Computed values

* gas-phase ion-pair formation e⁻ + MoO2Cl(OEt) → MoOCl(OEt)⁺ + O⁻ + e⁻: ωB97M-V//ωB97X-D3(BJ) (remark: not checked against measurements) 0 K thermochemical limit for the reaction 12.75 eV
* the gas-phase ion-pair formation e⁻ + CoCl2(C2H4) → CoCl(C2H4)⁺ + Cl⁻ + e⁻: B2GP-PLYP-D3(BJ)//ωB97X-D3(BJ) (remark: not checked against measurements) 0 K thermochemical limit for the reaction 7.63 eV
* gas-phase dissociative electron attachment e⁻ + Rh(EtCp)(CO) → Rh(EtCp)⁻ + CO: B2GP-PLYP-D3(BJ)//ωB97X-D3(BJ) (remark: not checked against measurements; a ground state's spin is unsure) 0 K thermochemical limit for the reaction 1.80 eV
* loss of F⁻ from BF2(NH3) on gas-phase electron attachment to leave neutral BF(NH3): ωB97M-V//ωB97X-D3(BJ) (remark: not checked against measurements; a ligand is only loosely held, with no true bond) 0 K thermochemical limit for the reaction 2.08 eV
* gas-phase electron-impact ion-pair formation C2F2 + e⁻ → CF⁺ + CF⁻ + e⁻, parent molecule: difluoroacetylene: r2SCAN-D4//ωB97X-D3(BJ) (remark: not checked against measurements) 0 K thermochemical limit for the reaction 13.64 eV
* gas-phase dissociative electron attachment e⁻ + AsMe2(NCO) → AsMe(NCO)⁻ + CH3: CCSD(T)//ωB97X-D3(BJ) (remark: not checked against measurements) 0 K thermochemical limit for the reaction 1.30 eV
* formation of the GeF2(NH2)⁺/NH2⁻ ion pair in electron collisions with free GeF2(NH2)2 molecules: B2GP-PLYP-D3(BJ)//ωB97X-D3(BJ) (remark: not checked against measurements) 0 K thermochemical limit for the reaction 11.62 eV
* dissociative electron capture by gaseous VI3 to give VI2⁻ and atomic iodine: PBE0-D3(BJ)//ωB97X-D3(BJ) (remark: not checked against measurements) 0 K thermochemical limit for the reaction 0.01 eV
* gas-phase dissociative ionization e⁻ + TiCp(OMe)3 → Ti(OMe)3 + Cp⁺ + 2 e⁻: ωB97M-V//ωB97X-D3(BJ) (remark: not checked against measurements) 0 K thermochemical limit for the reaction 11.15 eV
* gas-phase ion-pair formation e⁻ + ZnMe(NCO) → ZnMe⁺ + NCO⁻ + e⁻: ωB97M-V//ωB97X-D3(BJ) (remark: not checked against measurements) 0 K thermochemical limit for the reaction 8.37 eV
* gas-phase dissociative electron attachment e⁻ + AlMe(OEt) → Al(OEt) + CH3⁻: CCSD(T)//ωB97X-D3(BJ) (remark: not checked against measurements) 0 K thermochemical limit for the reaction 1.28 eV
* gas-phase dissociative electron attachment e⁻ + TiCl4(SMe2) → TiCl3(SMe2) + Cl⁻: PBE0-D3(BJ)//ωB97X-D3(BJ) (remark: not checked against measurements) 0 K thermochemical limit for the reaction -0.31 eV